Computed values

crystal	space group	case	method	volume per atom [Å³/atom]
ordered Hf2.25Ti2.75Si3	P-62m	-	DFT (r2SCAN)	16.6
B3AsP2	Cmc21	-	r2SCAN+rVV10	12.2
La4Ni2GaSi3BrF	R3m	-	r2SCAN+rVV10	22.2
La7Pd3	P63mc	-	DFT (r2SCAN)	30.8
HgTa2PS2	P-6m2	-	DFT (r2SCAN)	20.1
CaLa31O32Se8S16	Pmm2	-	DFT (r2SCAN)	20.5
RbScTe2	R-3m	-	r2SCANh	34.2
Be2SiC2	P-4m2	-	DFT (r2SCAN)	8.1
K2Nb(O2)F5	Cmcm	-	r2SCAN+rVV10	15.3
Zr6Si11	Amm2	-	DFT (r2SCAN)	17.6
Tl3InTiGeO10	P21/m	-	HSEsol	11.9
NiPd4Pt8Al	Amm2	-	DFT (r2SCAN)	14.8
BaRh4Al4	P4/mmm	-	DFT (r2SCAN)	17.5
MgMo3F20	C2/m	-	r2SCAN+U+rVV10	13.6
Nb18Mo2O51	C2/m	-	DFT-PBEsol	14.3
Sc2Ta2Ni2Pt3	I4/mmm	-	DFT (r2SCAN)	16.1
V5W4S	Cmcm	-	DFT (r2SCAN)	14.2
TaNi2Cu	I4/mmm	-	DFT (r2SCAN)	12.3
SrY2Sc2Si2S	P4/nmm	-	DFT (r2SCAN)	24.1
FeCoPt7	P312	-	DFT (r2SCAN)	14.7
Cu18Co4Te15	P4mm	-	DFT (r2SCAN)	20.6
Ti2Bi	I4/mmm	NSP calculation	r2SCAN+rVV10	20.1
Mg8TaO3(SO4)7F	Cm	-	r2SCAN0	11.2
MgBe4Se2S3	Cmc21	-	r2SCAN+rVV10	16.9
In3AsTe3	Cm	-	r2SCAN+rVV10	33.5
InRh3Te2S3	P212121	-	r2SCAN+rVV10	18.6
LuHf2Ta4N8	P2/m	-	DFT-PBEsol	11.7
monazite-type neodymium arsenate	-	-	DFT (r2SCAN)	13.3
TlAl7Cr7SnSb8O48	P1	-	r2SCAN+U	10.3
potassium tetracyanocuprate(I) (K3Cu(CN)4)	R3c	-	r2SCAN+rVV10	18.4
Zr5C4N	I4/m	-	DFT (r2SCAN)	12.9
BaSiAs2	I-42d	-	hybrid DFT (HSE06)	27.1